Crystal & Space group & System & Theory & Remark & Result \\
\hline
the gas-phase reaction WF(OH)5 → W(OH)5 + F & - & - & CCSD(T)//PBE0-D3(BJ) & - & bond dissociation enthalpy at 298 K 432.2 kJ/mol \\
gas-phase dissociation SiH2(OiPr) → SiH(OiPr) + H & - & - & B2GP-PLYP-D3(BJ)//ωB97X-D3(BJ) & not checked against measurements & bond dissociation energy at 0 K 2.30 eV \\
melt-quenched amorphous InGaZnO$_{4}$ (quench rate 270 K/ps) & - & O vacancy holding one H (charge 0; as H on metal; the missing O was bonded to 1 In, 1 Ga and 1 Zn; nearest metals Zn at 1.7 Å, In at 2.1 Å, Ga at 2.5 Å, Zn at 3.2 Å and Zn at 3.5 Å) & LAK on r2SCAN geometries & not checked against measurements; a learned potential made the glass; this form is never the stable one in HSE06 & standard deviation of the whole ESR pattern from In, Ga and H hyperfine splittings 103.3 mT; standard deviation of the whole ESR pattern from In, Ga and H hyperfine splittings (without the nucleus that adds most) 8.6 mT; participation ratio of the spin (as a share of a cell of about 170 atoms) 0.046 \\
gas-phase DI channel e⁻ + MoO$_{2}$Br$_{2}$ → 2e⁻ + MoOBr$_{2}$⁺ + O & - & - & r2SCAN-D4//ωB97X-D3(BJ) & not checked against measurements & thermochemical threshold energy at 0 K 15.10 eV \\
gas-phase dissociative electron attachment e⁻ + TaCl4(OSiMe3) → TaCl4⁻ + OSiMe3 & - & - & PBE0-D3(BJ)//ωB97X-D3(BJ) & not checked against measurements; a ground state's spin is unsure & thermochemical threshold energy at 0 K 3.03 eV \\
AlH(acac)(a) → AlH(a) + acac(a) on iridium(111) & - & acac: acetylacetonate & harmonic transition-state theory on rev-vdW-DF2 & this method missed its lab check on barriers; the barrier may be far too high, as the path may not begin at the reactant's lowest pose; DFT didn't follow the whole path & log10 of the forward rate constant in s⁻¹ (200 °C) -8.1; log10 of the forward rate constant in s⁻¹ (300 °C) -4.5; log10 of the forward rate constant in s⁻¹ (400 °C) -1.9; log10 of the backward rate constant in s⁻¹ (300 °C, per site at unit coverages) 10.3 \\
Si(100)-(2×1), with one H on each dimer atom & - & N atom (in C6H19AlN3; bonded to 2 C and Al; one of 2 alike) of reacted Al(NMe2)3 (turned into C6H19AlN3 (with H from the slab, on Si)), coverage 0.85 per nm² & PBEsol ΔSCF on r2SCAN+rVV10 geometries & not checked against measurements; other products may be lower & core-level N 1s binding-energy shift (relative to N bonded to 2 C and Al in gaseous Al(NMe2)3) -1.11 eV \\
wet-etch step in which aqueous HF$_{2}$⁻ cleaves the Ge-H bond of the Ge cluster model Ge(GeH$_{3}$)(OH)$_{2}$-H & - & with 3 extra explicit water molecules and 1 M etchant, via an associative route & ωB97M-V/SMD//B3LYP-D4 & this method missed its lab check & electronic energy of the reactant complex relative to the separated reactants -45.3 kJ/mol; electronic energy of the first transition state relative to the separated reactants (Ge-F forms) -15.6 kJ/mol; electronic energy of the intermediate relative to the separated reactants (adduct) -27.3 kJ/mol; electronic energy of the second transition state relative to the separated reactants (Ge-H breaks and H transfer) 56.1 kJ/mol; electronic energy of the product complex relative to the separated reactants -50.5 kJ/mol \\
amorphous In-Ga oxide (In:Ga = 1:5) & - & O atom (neighbours Ga at 1.84 Å (which has 4 O), Ga at 1.89 Å (4 O), In at 2.20 Å (5 O); 2.44 Å from the defect) at an O vacancy (charge +2; the missing O was bonded to 3 Ga; nearest metals Ga at 2.1 Å, Ga at 2.6 Å, Ga at 2.7 Å, Ga at 3.1 Å and Ga at 3.4 Å) & LAK ΔSCF on r2SCAN geometries & not checked against measurements; a learned potential made the glass; includes a lasting rearrangement of the glass; without the cell's charged background, about 0.2 eV higher per unit of positive charge & core-level O 1s binding-energy shift (relative to its element's mean in the defect-free film) 0.38 eV \\
amorphous phase of In-Ga-Zn-O with 3:1:1 cation stoichiometry & - & O atom (bonded to 2 In and 1 Ga at 1.83 to 2.13 Å), defect-free, melt-quenched sample 1 & LAK on r2SCAN geometries & such values missed their lab check; a learned potential made the glass & quadrupole coupling C_Q of ¹⁷O 4.76 MHz \\
RuF5 + AlH3 → RuHF4 + AlH2F (gas-phase ligand exchange) & - & - & r2SCAN-D4//ωB97X-D3(BJ) & not checked against measurements; part of the path wasn't followed, so the barrier may be higher & transition-state enthalpy at 298 K (relative to the separated reactants, quartet path) -50.6 kJ/mol \\
free pair of neutral strontium and antimony atoms & - & lowest electronic state found, positive when Sb carries the partial positive charge & scalar-relativistic r2SCAN & - & dipole moment (1.3 Å apart) -5.54 D; dipole moment (1.4 Å apart) -1.91 D; dipole moment (1.5 Å apart) -1.97 D; dipole moment (1.6 Å apart) -1.90 D; dipole moment (1.8 Å apart) -2.03 D; dipole moment (2 Å apart) -4.43 D \\
Al$_{3}$Sc & Pm$\bar{3}$m & Cr substituting for Sc at the (111) superlattice intrinsic stacking fault (SISF), R = 1/3[$\bar{1}$$\bar{1}$2] & r²SCAN & not checked against measurements; the reference site may not be converged & segregation energy (on the site nearest the fault plane, negative if bound) -0.188 eV; change in the fault energy per 1% of sites (estimated for a dilute random solution) -2.6 mJ/m² \\
OH-terminated α-cristobalite SiO$_{2}$(101), 4.9 single SiOH/nm² & - & reaction O-H* + Hf(MeCp)2Me(OMe) → O-Hf(MeCp)2(OMe)* + CH4 (first ligand exchange), 1.63 nm² surface cell & RPBE//r2SCAN+rVV10 & not checked against measurements & adsorption energy before reaction (negative if bound) 0.27 eV; reaction energy (from the separated reactants to the separated products) -1.38 eV; reaction energy (from the separated reactants to the separated products, at the best site found) -1.41 eV; reaction energy (from the separated reactants to the adsorbed products, before desorption) -1.09 eV; desorption energy of the gaseous product -0.30 eV \\
amorphous In-Ga mixed oxide with a molar In-to-Ga ratio of 2:1 & - & Ga atom (bonded to 5 O at 1.93 to 2.00 Å), defect-free, melt-quenched sample 2 & r2SCAN with semicore states & such values missed their lab check; a learned potential made the glass & quadrupole coupling C_Q of ⁷¹Ga 16.8 MHz \\
amorphous In-Zn mixed oxide with a molar In-to-Zn ratio of 1:2 & - & O atom (neighbours Zn at 2.03 Å (which has 4 O), Zn at 2.06 Å (4 O), Zn at 2.11 Å (5 O), In at 2.38 Å (6 O)), defect-free, melt-quenched sample 1 & r2SCAN ΔSCF & not checked against measurements; a learned potential made the glass & core-level O 1s binding-energy shift (relative to its element's mean in the defect-free film) 0.07 eV \\
bare, unpassivated (110) RuAl & - & C atom (bonded to H and 2 C, and to Ru of the surface; one of 2 alike) of intact adsorbed thiophene, adsorbate coverage of 1.00 per nm² & RPBE ΔSCF on r2SCAN+rVV10 geometries & not checked against measurements; at best metastable, as a reacted form is lower & core-level C 1s binding-energy shift (relative to C bonded to H and 2 C in gaseous thiophene, after adding the adsorbate-free surface's work function) -1.60 eV \\
Co(CH$_{2}$CHCH$_{2}$)(CO)(a) → Co(CH$_{2}$CHCH$_{2}$)(a) + CO(a) at the Si-terminated CoSi$_{2}$(111) surface & - & - & optB88-vdW//rev-vdW-DF2 & the same calculation in rev-vdW-DF2 missed its lab check & activation barrier from the adsorbed reactant 0.42 eV \\
TaPtTe$_{5}$ & Cmcm & r2SCAN-relaxed structure, a < b < c & LAK + Boltzmann transport with a constant mean free path & the same calculation in r2SCAN missed its lab check; without dispersion, so weakly bound layers or chains may lie too far apart; so anisotropic that a polycrystal's value can lie far from the mean; numerically unsure, as it hardly conducts in one direction & ordinary weak-field Hall coefficient at 295 K (negative if electron-like) (field along a) 50.0 ×10⁻¹⁰ m³/C; ordinary weak-field Hall coefficient at 295 K (negative if electron-like) (field along b) 7.72 ×10⁻¹⁰ m³/C; ordinary weak-field Hall coefficient at 295 K (negative if electron-like) (field along c) 14.4 ×10⁻¹⁰ m³/C; ordinary weak-field Hall coefficient at 295 K (negative if electron-like) (averaged over directions) 24.0 ×10⁻¹⁰ m³/C \\
SrTiO$_{3}$ in non-crystalline form & - & reaction Sr-O + H2O → Sr-OH + H-O of one molecule with one Sr-O bond, single 2.63 Å bond chosen for low E$_{TS}$, 7 O around the attacked Sr, 1 Ti and 3 Sr around the leaving O, whose other bonds make 90°, 118° and 145° with this one & r2SCAN on r2SCAN+rVV10 geometries & not checked against measurements; a learned potential made the glass; other bonds change too; the search is unsure in glasses with a metal & energy of the molecule beside the bond before it reacts (relative to the free gas and the empty glass) -0.88 eV \\
formation of RuO(N(CH$_{3}$)$_{2}$)F$_{3}$ and SiH$_{3}$F from RuOF$_{4}$ and SiH$_{3}$N(CH$_{3}$)$_{2}$ by gas-phase ligand exchange & - & - & ωB97X-D3(BJ) & - & reaction entropy at 298 K and 1 bar -1.1 J/(mol K); zero-point contribution to the reaction enthalpy 0.8 kJ/mol \\
adsorbate-free Mo(110) & - & surface Mo atom (bonded to 10 Mo, and to Cl of the adsorbate; level with the adsorbate-free surface's top heavy atom; one of 3 alike) beside adsorbed atomic Cl, adsorbate coverage of 0.89 per nm² & r2SCAN ΔSCF on r2SCAN+rVV10 geometries & - & core-level Mo 3d5/2 binding energy (from the Fermi level, calibrated to one measured line) 227.74 eV; core-level Mo 3d5/2 binding-energy shift (relative to the substrate's own line) -0.15 eV; initial-state part of the Mo 3d5/2 shift (relative to the substrate's own line) 0.02 eV; final-state (screening) part of the Mo 3d5/2 shift (relative to the substrate's own line) -0.17 eV \\
conversion of Co(CO)$_{4}$(g) + SiH$_{2}$Cl$_{2}$(g) into CoSi(s) + 4 CO(g) + 2 HCl(g) & - & - & ωB97M-V with measured sublimation enthalpies and rev-vdW-DF2's formation energy of the solid & this method missed its lab check & reaction enthalpy at 298 K 0.27 eV \\
fluorinated α-phase Al$_{2}$O$_{3}$(0001) with 15.3 F per square nanometre & - & ligand transfer F* + Si(CH3)4 → CH3* + SiF(CH3)3, which hands CH3 to a top Al atom (originally bonded to 3 O and 3 F), 1.37 nm² surface cell & ωB97M-V//r2SCAN+rVV10 & r2SCAN+rVV10 missed its lab check on barriers; a surface atom is also pulled from its site & activation barrier (from the adsorbed state) 3.32 eV; transition-state energy (relative to the separated reactants) 3.02 eV; reverse barrier (from the adsorbed products) 1.34 eV; overall barrier (largest rise from any state to a later one, desorption included) 3.32 eV \\